Computed values

1. third intermediate in the aqueous cleavage of the Ge-O bond of GeF3-OSi(OH)3 (a cluster model of a silicate of Ge) by HF with H3O⁺, 3 further explicit waters, etchant at 1 mol/L, its parts already together, associative path; at this point: adduct: ωB97M-V/SMD//B3LYP-D4 Ge(central)–O(leaving) Wiberg index 0.39, IAO-derived charge of the germanium center 1.89 e, charge of the departing O atom in the intrinsic atomic orbital basis -0.83 e